Calculated properties

At the r²SCAN level, silicon at the sulfur position (Si_S) in zincblende cadmium sulfide (#216) shows a shortest Si–S separation, defect charge +4 of 2.20 angstrom, an off-center displacement of Si (charge state +4) of 2.48 angstrom, a shortest Si–S separation, defect charge +2 of 2.19 angstrom and an off-center displacement of Si (charge state +2) of 2.62 angstrom.
At the HSE06 level, silicon at an interstitial site (Si_i) in 2H-molybdenum disulfide (#194) shows a shortest Si–S separation, defect charge -2 of 1.93 angstrom.